Calculated properties

r2SCAN+rVV10 gives monoclinic Al2Te2S (space group #9) a theoretical density of 3.89 g/cc, an energy above the lowest-energy combination of other phases of 51 meV/atom and a cohesive energy per atom of 3.84 eV per atom. r2SCAN+U predicts that orthorhombic Co4MnO5 (space group #44) has a bulk modulus B of 138 GPa. HSE predicts that triclinic LiLu(NO3)4 (space group #1) has a calculated smallest direct gap of 5.83 eV, a theoretical density of 1.79 g/cc and an energy above the lowest-energy combination of other phases of 5 meV/atom. r2SCAN+rVV10 gives the (1 3 0) facet of orthorhombic SrCdI4 (space group #63) (remark: perhaps lowered by a distortion) an E_surf of 0.23 J/m^2. PBEsol+DMFT at 600 K with U = 5.4 eV, J = 0.5 eV and a fixed double counting predicts that trigonal Cr2Ge (space group #164) (u: 5.4, j: 0.5, double counting: fixed, kelvin: 600) has a relative DMFT spectral weight of the magnetic ions at the poorer gap edge (taken as 0 for no gap or a gap set by a wide band) of 0.00 %. r²SCAN predicts that the (0 1 0) facet of monoclinic Cs2ZnSiS4 (space group #5) has an E_surf of 0.11 J/m^2. r²SCAN gives the (1 1 0) facet of cubic HfMn3Co8Si4 (space group #221) an E_surf of 2.27 J/m^2. r²SCAN predicts that MnP-type IrSi (space group #62) has a theoretical density of 12.95 g/cc, an energy above the lowest-energy combination of other phases of -28 meV/atom, a cohesive energy per atom of 6.63 eV per atom and a D(EF) of 0.35 per eV per atom. Measurements on it find a density of 13.1 g/cm³. r2SCAN+U gives orthorhombic La2CoO4 (space group Cmce) a calculated smallest direct gap of 2.51 eV. HSE gives monoclinic RuV2O5 (space group #13) a volume per atom of 10.3 Å³/atom. r2SCAN+DMFT on the frontier bands at 600 K predicts that orthorhombic VO2 (space group #60) (bands: r2scan, kelvin: 600) has an instantaneous local magnetic moment along one axis from DMFT on the frontier bands of 1 μ_B. r²SCAN gives orthorhombic YCoC2 (space group #38) a formation energy per atom of -0.38 eV per atom. r²SCAN gives rhombohedral MnWN2 (space group #160) a volume per atom of 10.7 Å³/atom. r²SCAN gives orthorhombic MgAl2SiN4 (space group #31) a theoretical density of 3.22 g/cc and a cohesive energy per atom of 5.59 eV per atom. r2SCAN+U gives monoclinic BaNi2Cl6 (space group #11) a maximum local magnetic moment of 1.69 μ_B, a magnetization of 0.00 T and an energy of the lowest non-ferromagnetic order relative to the ferromagnetic state of -24 meV per magnetic atom. r²SCAN predicts that trigonal MgZr2CN2 (space group #164) has a theoretical density of 5.67 g/cc, an energy above the lowest-energy combination of other phases of 51 meV/atom, a cohesive energy per atom of 6.41 eV per atom and a D(EF) of 0.05 per eV per atom.